crystal  theory  remark  result
decomposition of CH3CHC* into CH2CHC* and H* over Ni/Si-terminated NiSi(010) (lattice constants ordered b < a < c)  harmonic transition-state theory on rev-vdW-DF2  this method missed its lab check on barriers  base-10 logarithm of the forward reaction rate constant in s⁻¹ at 200 °C 4.3; base-10 logarithm of the forward reaction rate constant in s⁻¹ at 300 °C 5.7; base-10 logarithm of the forward reaction rate constant in s⁻¹ at 400 °C 6.8; base-10 logarithm of the per-site reverse rate constant in s⁻¹ at 300 °C and unit coverages 3.6
gas-phase dissociative electron attachment e⁻ + GaCl2(OPh) → GaCl2⁻ + OPh  PBE0-D3(BJ)//ωB97X-D3(BJ)  not checked against measurements  thermochemical threshold Eth(0 K) -0.23 eV